{"formula": "α-cristobalite SiO₂(101) surface with 4.9 single silanol groups/nm²", "case": "reaction O-H* + Si2H6 → O-SiH2(SiH3)* + H2 (first ligand exchange), slab area 1.63 nm² per cell", "xc": "HSE06-D3(BJ)//r2SCAN+rVV10 with a ωB97M-V cluster correction", "remark": "r2SCAN+rVV10 missed its lab check on barriers", "activation energy from the adsorbed state [eV]": 1.78, "E(TS) − E(separated reactants) [eV]": 1.36, "reverse activation energy relative to the adsorbed products [eV]": 2.44, "largest energy rise from any state to any later state along the reaction coordinate, including product desorption [eV]": 1.78}
{"formula": "Si(111):H (1 H per top Si)", "case": "etch step (*Si)GeBr3 + HCl(g) → *SiH + GeBr3Cl(g) (HCl breaking the last Ge-Si back bond), supercell cross-section 1.15 nm²", "xc": "r2SCAN+rVV10", "remark": "this method missed its lab check on barriers", "activation energy from the adsorbed state [eV]": 2.47, "ΔE‡ measured from the separated reactants [eV]": 2.23, "reverse activation energy relative to the adsorbed products [eV]": 2.28, "overall activation barrier including desorption (largest uphill energy difference from any state to a later one) [eV]": 2.47}
{"formula": "amorphous HfO2 with 6.7 OH per nm²", "case": "reaction C6H15OSi* + H* → C6H16OSi at a full inhibitor layer of butyl(dimethylamino)dimethylsilane (bound by SiMe2(nBu)(NMe2) + H* → SiC6H15* + C2H7N; 2.5 per nm²), 1.19 nm² cell", "xc": "r2SCAN+rVV10", "remark": "this method missed its lab check on layers' densities and losses; crowded by its periodic images; one patch of a glass that a learned potential made", "activation energy barrier [eV]": 0.45}
{"formula": "TiN (100), bare", "case": "reaction Ru(EtCp)(dmpd) → Ru(EtCp)* + dmpd* (Ru(EtCp)(dmpd) = (2,4-dimethylpentadienyl)(ethylcyclopentadienyl)ruthenium) at a full inhibitor layer of butanethiol (bound by BuSH → C4H9S* + ½ H2; 5.6 per nm²), less one molecule per cell,, simulation cell cross-section 1.78 nm²", "xc": "optB88-vdW//r2SCAN+rVV10", "remark": "not checked against measurements; from a constrained structure, not a true saddle; its electronic state is in doubt; the inhibitors move aside, over an unknown barrier; the reference layer relaxed to a lower form", "activation barrier from the adsorbed state [eV]": 8.59}